DFT results

cubic UVF6 in Fm-3m
functional: r2SCAN+U
maximum local magnetic moment: 2.22 μB
saturation magnetization: 0.38 T
energy advantage of parallel spin alignment over the best alternative arrangement: 4 meV per magnetic atom

orthorhombic Cr2VMoO8 in Imm2
functional: r2SCAN+U
maximum local magnetic moment: 2.38 μB
saturation magnetization: 0.66 T
energy advantage of parallel spin alignment over the best alternative arrangement: 1 meV per magnetic atom